Simulation summary

Task: estimate the r2SCAN+U result for K2CoTe3O12 (R-3m).
Answer: B_0 122 GPa